r2SCAN-L predicts that a neutral Se-on-W antisite defect (Se_{W}) (site 1 of 2) in W2Ta2S3Se5 [P3m1] (48-atom host supercell, chemical potentials taken from the elemental phases) (remark: doubtful: it includes the strain energy of another functional's geometry) has an energy of formation of 5.00 eV.

SCAN+rVV10 gives a neutral Pb vacancy defect (Vac_{Pb}) (site 1 of 2) in SnPb4S5 [C2/m] (30-atom host supercell, chemical potentials taken from the elemental phases) (remark: doubtful: it includes the strain energy of another functional's geometry) an energy of formation of 1.50 eV.

DFT-PBEsol gives a neutral Nb vacancy defect (Vac_{Nb}) (site 1 of 2) in Nb6O [C2/m] (28-atom supercell, Nb-rich conditions) an energy of formation of 3.21 eV.

PET-OMat-S (machine-learned potential) predicts that a neutral Al vacancy in CeAl2Ge2 [P-3m1] (30-atom cell, from the pure elements) has an energy of formation of 0.73 eV.

DFT-PBEsol predicts that a neutral In-on-Ti antisite (13-fold site) in Ti9In3O2 [P-3m1] (28-atom cell, from the pure elements) has an energy of formation of 1.29 eV.

DFT (LDA) gives a neutral As-on-Ge antisite in AgGeAsO5 [C2/c] (32-atom cell, from the pure elements) (remark: doubtful: it includes the strain energy of another functional's geometry) an energy of formation of 2.55 eV.

DFT (r2SCAN) predicts that a neutral N interstitial defect (N_{i}) in AuPtBaAs2 [P4/nmm] (30-atom host supercell, chemical potentials taken from the elemental phases) has an energy of formation of 2.11 eV.

DFT (r2SCAN) gives a neutral Co-on-Ge antisite defect (Co_{Ge}) in Co4Ba3Ge4 [I-43m] (33-atom host supercell, chemical potentials taken from the elemental phases) (remark: doubtful: the cells may be in different spin or electronic states, so their differences needn't come from the stated change) an energy of formation of 1.10 eV.

hybrid DFT (HSE06) predicts that a neutral H interstitial defect (H_{i}) in NbTiBa2O6 [Fm-3m] (30-atom host supercell, chemical potentials taken from the elemental phases) (remark: doubtful: it includes the strain energy of another functional's geometry) has an energy of formation of 1.99 eV.

r2SCAN+SOC gives a neutral Sb vacancy defect (Vac_{Sb}) (site 3 of 4) in AlIn2AsSb2 [P3m1] (36-atom host supercell, chemical potentials taken from the elemental phases) (remark: doubtful: it includes the strain energy of another functional's geometry) an energy of formation of 3.44 eV.

DFT (r2SCAN) predicts that a neutral Ir-on-B antisite in Ir3B2 [Fdd2] (30-atom cell, Ir-rich) (remark: doubtful) has an energy of formation of 4.33 eV.

DFT (r2SCAN) predicts that a neutral Cu vacancy defect (Vac_{Cu}) in Cu2PdY3 [P4/mmm] (24-atom host supercell, chemical potentials taken from the elemental phases) has an energy of formation of 1.01 eV.

hybrid DFT (HSE06) predicts that a neutral Ge vacancy (6-fold site) in ZrNi3Ge2Si2 [Pm] (32-atom cell, from the pure elements) (remark: doubtful: it includes the strain energy of another functional's geometry) has an energy of formation of 0.49 eV.

DFT (LDA) predicts that a neutral Cu vacancy defect (Vac_{Cu}) (site 1 of 3) in Cu3Ni [C2/m] (32-atom supercell, Ni-rich conditions) (remark: doubtful: it includes the strain energy of another functional's geometry) has an energy of formation of 1.77 eV.

hybrid DFT (HSE06) gives a neutral P-on-Ga antisite defect (P_{Ga}) (site 7 of 8) in ordered GaP0.25As0.75 [P3m1] (48-atom host supercell, chemical potentials taken from the elemental phases) (remark: doubtful: it includes the strain energy of another functional's geometry) an energy of formation of 2.97 eV.

mBEEF predicts that a neutral Ge-on-Ag antisite in CaAg2Ge2 [I4/mmm] (25-atom cell, from the pure elements) (remark: doubtful: it includes the strain energy of another functional's geometry) has an energy of formation of 0.46 eV.

MS-PBEl gives a neutral Sr vacancy defect (Vac_{Sr}) in AgSr2LiO4 [P4/mmm] (32-atom host supercell, chemical potentials taken from the elemental phases) (remark: doubtful: it includes the strain energy of another functional's geometry) an energy of formation of 8.25 eV.

SevenNet-l3i5 (machine-learned potential) predicts that a neutral Cu vacancy in KH3Cu2Se2O10 [C2/m] (36-atom cell, from the pure elements) has an energy of formation of 2.26 eV.

MACE-MPA-0 (machine-learned potential) predicts that a neutral Al vacancy in MnAuCuAl [F-43m] (32-atom cell, from the pure elements) has an energy of formation of 1.70 eV.

r2SCAN+rVV10 predicts that a neutral In vacancy defect (Vac_{In}) in InSc [P4/mmm] (32-atom supercell, Sc-rich conditions) has an energy of formation of 1.21 eV.

DFT-PBEsol predicts that a neutral La-on-Cu antisite defect (La_{Cu}) (4-fold site) in Al4Cu3AgLa2 [P-4m2] (30-atom host supercell, chemical potentials taken from the elemental phases) has an energy of formation of 1.07 eV.

hybrid DFT (HSE06) predicts that a neutral Mg vacancy in MgY2SiO6 [R-3] (40-atom cell, from the pure elements) (remark: doubtful: it includes the strain energy of another functional's geometry) has an energy of formation of 9.54 eV.

SevenNet-0 (machine-learned potential) gives a neutral Co vacancy defect (Va_{Co}) in Co4VHf [F-43m] (24-atom host supercell, chemical potentials taken from the elemental phases) an energy of formation of 1.23 eV.

hybrid DFT (HSE06) predicts that a neutral Zn vacancy defect (Vac_{Zn}) in ZnRh3 [I4/mmm] (32-atom supercell, Zn-rich conditions) (remark: doubtful: it includes the strain energy of another functional's geometry) has an energy of formation of 3.00 eV.